short-circuited metal-insulator-metal stack (metal: Pt(111), insulator: wurtzite Al₀.₆₇Sc₀.₃₃N(0001)), 8 cation planes thick, ordered alloy with zigzag chains of the rarer cation, fcc Pt strained to fit the film, abrupt single-domain model, with 1 N removed and 1 O added for each outermost cation at its top interface by TASK on r²SCAN+rVV10 geometries (remark: not checked against measurements; a band edge is near the Fermi level in r2SCAN+rVV10, so carriers may spill into the film; such voltages were far off in lab checks, mostly with the wrong sign) → built-in voltage (ΦBn,top − ΦBn,bottom)/q at D = 0 -1.25 V
short-circuited RuAl(110)/Hf₀.₅Zr₀.₅O₂(001)/RuAl(110) capacitor with a ferroelectric Pca2_1 film, 8 cation planes thick, ordered alloy, CsCl-type RuAl strained to fit the film, abrupt single-domain model, polarization counted from cubic fluorite, with 1/2 F added for each outermost cation at its top interface by PBEsol on r²SCAN+rVV10 geometries (remark: not checked against measurements; such voltages were far off in lab checks, mostly with the wrong sign) → built-in voltage (ΦBn,top − ΦBn,bottom)/q at D = 0 0.13 V
shorted metal-ferroelectric-metal structure of Pca2_1 Hf₀.₅Zr₀.₅O₂(001) with Mo(110) as top and bottom electrodes, 8 cation planes thick, ordered alloy, bcc Mo strained to fit the film, abrupt single-domain model, polarization counted from cubic fluorite, with Ta in place of the metal of the electrode's first plane at its top interface by RPBE on r²SCAN+rVV10 geometries (remark: not checked against measurements; such voltages were far off in lab checks, mostly with the wrong sign) → built-in voltage (ΦBn,top − ΦBn,bottom)/q at D = 0 -0.26 V
short-circuited TiN(111)/Hf₀.₅Zr₀.₅O₂(001)/TiN(111) capacitor with a polar Pca2_1 film and Ti-terminated electrodes, 8 cation planes thick, ordered alloy, rock-salt TiN strained to fit the film, single domain, polarization counted from cubic fluorite, with Si in place of all the outermost cations at its top interface by LDA on r²SCAN+rVV10 geometries (remark: not checked against measurements; an interface reacted; such voltages were far off in lab checks, mostly with the wrong sign) → built-in voltage (ΦBn,top − ΦBn,bottom)/q at D = 0 0.44 V